Computed values

amorphous InGaZnO4 of low density (5.53 g/cm³), O atom (bonded to 1 In, 1 Ga and 1 Zn at 1.84 to 2.06 Å), defect-free, quenched sample 5 | r2SCAN meta-GGA (remark: such values missed their lab check; a learned potential made the glass) | ¹⁷O NMR quadrupolar coupling parameter C_Q: 4.98 MHz | quadrupole asymmetry parameter η: 0.50